Calculations on PbS(110) (Fm-3m) deposited on PrAlO3(11-20) (R-3c) with r²SCAN+rVV10 with HSE06 band edges (remark: 4f levels left out; this method missed its lab check) yield a conduction band lineup (film measured from the substrate) of -2.45 eV. With HSE, we obtain for interstitial H in Sc2TeS2 (space group Immm) a (1+/1−) transition level above the valence band of 1.30 eV and a (1+/1−) transition level below the conduction band of 0.23 eV. With r²SCAN+SOC, we obtain for electrons in Mo2SeS3 (space group P-6m2) (remark: The undoped crystal's own electrons and holes change the coefficient by 10 μV/K or more up to 10¹⁹ per cm³ at 900 K, and the second set's often at heavier doping and lower temperature too. Those values hang on the gap, and on giving electrons and holes the same relaxation time. r2SCAN usually makes a gap too narrow) a peak thermoelectric power factor per relaxation time at 300 K of 13 ×10¹⁰ W/(m K² s), a peak thermoelectric power factor per relaxation time at 600 K of 34 ×10¹⁰ W/(m K² s) and a peak thermoelectric power factor per relaxation time at 900 K of 57 ×10¹⁰ W/(m K² s). Calculations on MnRu3Si2 (space group #123) with r²SCAN+SOC yield a magnetocrystalline anisotropy K of 0.088 MJ/m³ and an E_MAE of 0.042 meV per magnetic atom. With r²SCAN, we obtain for Ca6Zn2O (space group #14) a Vzz(Zn) of -2.86 ×10²¹ V/m², a zinc electric field gradient (EFG) asymmetry parameter of 0.91, an absolute value of eQV_zz/h at the zinc nucleus of 8.44 MHz, a frequency of the uppermost Zn NQR line of 2.26 MHz, a Vzz(O) of 0.63 ×10²¹ V/m² and an oxygen electric field gradient (EFG) asymmetry parameter of 0.82. With r²SCAN+SOC, we obtain for Zr6MnCu (space group #139) a magnetocrystalline anisotropy K of 0.17 MJ/m³ and an E_MAE of 0.17 meV per magnetic atom. With r²SCAN, we obtain for LaRuIrGe2 (space group I-4m2) a Vzz(Ru) of -0.61 ×10²¹ V/m². Calculations on In0.3125Al0.6875N/Al0.25Ga0.75N on GaN(10−10) with HSE06+SOC (remark: this method failed a lab check: barrier for holes) yield a valence band lineup (first layer measured from the second layer) of -0.047 eV. Calculations on La6SnO12 (space group #2) with r²SCAN yield a net spin moment of 0.11 μB/atom. Calculations on CoPt9Al2 (space group #123) with r²SCAN+SOC yield an orbital moment of Co for c-axis magnetisation of 0.056 Bohr magnetons and a Co orbital magnetic moment (spin quantization axis along [110]) of 0.055 Bohr magnetons. Calculations on LaCuW2O8 (space group #2) with GW (G0W0 from r²SCAN) yield a theoretical direct band gap of 2.76 eV, a theoretical band gap with SOC of 2.68 eV and a theoretical Eg^dir (with SOC) of 2.70 eV. Calculations on VPd7 (space group #139) with r²SCAN+SOC yield a V orbital magnetic moment (spin quantization axis along [1 −1 0]) of 0.012 Bohr magnetons.